- nickel dioxide, S_O defect in a sheet, 1 of 24 replaced: HSE06 (remark: doubtful) VBM depth below vacuum 9.1 eV
- Hg5S3Se2 (C2), (100) surface, 18.9 Å film: TM VBM depth below vacuum 5.7 eV
- famatinite-type In0.25Ga0.75N(100) surface, 4.6 Å slab: r2SCAN VBM depth below vacuum 4.9 eV
- AuGaTe3 (P-1), (010) surface, 12.8 Å film: BLYP VBM depth below vacuum 4.3 eV
- Al2As3Ga3N2(11-20) surface (R3m, no. 160), 7.3 Å slab: LDA VBM depth below vacuum 5.2 eV
- Cl4KTl(001) surface (I41/a, no. 88), 7.5 Å slab: HSE12s VBM depth below vacuum 8.8 eV
- ordered Hg0.25Zn0.75S(11-20) surface (P3m1, no. 156), 5.8 Å slab: r2SCAN VBM depth below vacuum 6.3 eV
- GeN4Si2(010) surface (P21/m, no. 11), 7.4 Å slab: HSE06 VBM depth below vacuum 6.6 eV
- hafnium disulfide (R-3m, no. 166), atomically thin sheet, 1-layer: rVV10 VBM depth below vacuum 6.5 eV
- MgO3Zn2(11-20) surface (P-3m1, no. 164), 9.0 Å slab: OFR2 VBM depth below vacuum 4.9 eV
- Ag2Cu2O6Te(010) surface (C2/m, no. 12), 4.4 Å slab: HSEsol (remark: not the ground state; doubtful: this k-mesh is coarse for a metal) VBM depth below vacuum 6.4 eV
- BaO3Pd(10-10) surface (P63mc, no. 186), 19.6 Å slab: HISS VBM depth below vacuum 5.7 eV